Simulation summary

Calculations on zinc diiodide (space group Ibam) with HSE06+D3 yield a calculated smallest direct band-gap energy Eg,dir of 4.11 eV, a calculated fundamental gap including spin–orbit effects of 3.10 eV, a ρ_calc of 4.93 g/cm³ and a decomposition energy ΔEd (compound minus competing phases) of 30 meV per atom. Experimentally, ZnI2 (I41/acd) has a band gap of 4.75 eV and a density of 4.666 g/cm³ (287.2 K).
Calculations on carbon dioxide phase I with HSE06 hybrid DFT yield a calculated smallest direct band-gap energy Eg,dir of 8.73 eV.
With HSE06 hybrid DFT, we obtain for dolomite-type barium titanium borate a calculated smallest direct band-gap energy Eg,dir of 4.24 eV.
Calculations on HgCd3Sb4AsP3 (space group P21) with HSE06 hybrid DFT yield a calculated smallest direct band-gap energy Eg,dir of 1.04 eV and a ρ_calc of 5.58 g/cm³.
With r2SCAN meta-GGA, we obtain for O5SiW (space group Pnma) a calculated smallest direct band-gap energy Eg,dir of 2.38 eV.
Calculations on InLiSb4 (space group F222) with HSE06 hybrid DFT yield a calculated smallest direct band-gap energy Eg,dir of 1.33 eV.
With HSE06 hybrid DFT, we obtain for B2C6Si3 (space group R-3c) a calculated smallest direct band-gap energy Eg,dir of 2.61 eV, a ρ_calc of 2.70 g/cm³ and a decomposition energy ΔEd (compound minus competing phases) of 493 meV per atom.
Calculations on CaHg2Sb2 (space group I41/amd) with r2SCAN meta-GGA yield a calculated smallest direct band-gap energy Eg,dir of 0.43 eV.
With HSE06 hybrid DFT, we obtain for Bi2NOF11 (space group P1) a calculated smallest direct band-gap energy Eg,dir of 4.61 eV.
Calculations on Cu3NaSe4Ti (space group P-43m) with HSE06 hybrid DFT yield a calculated smallest direct band-gap energy Eg,dir of 2.80 eV, a ρ_calc of 4.65 g/cm³ and a decomposition energy ΔEd (compound minus competing phases) of -20 meV per atom.
Calculations on Be2MgO3 (space group Cmc21) with r2SCAN meta-GGA yield a calculated smallest direct band-gap energy Eg,dir of 6.22 eV.
Calculations on Br2O3Si2 (space group R3) with HSE06 hybrid DFT yield a calculated smallest direct band-gap energy Eg,dir of 6.15 eV and a calculated fundamental gap including spin–orbit effects of 5.97 eV.
Calculations on HgBeTe2 (space group I-42d) with HSE06 hybrid DFT yield a calculated smallest direct band-gap energy Eg,dir of 1.89 eV and a calculated fundamental gap including spin–orbit effects of 1.59 eV.
Calculations on Sr2ScSbO6 (space group P21/c) with HSE06 hybrid DFT yield a calculated smallest direct band-gap energy Eg,dir of 5.70 eV.
With r2SCAN meta-GGA, we obtain for thallous nitrate-III (space group Pnma) a calculated smallest direct band-gap energy Eg,dir of 3.34 eV.
With r²SCAN+U, we obtain for Li2ZnTiO4 (space group Pmn21) a calculated smallest direct band-gap energy Eg,dir of 4.93 eV.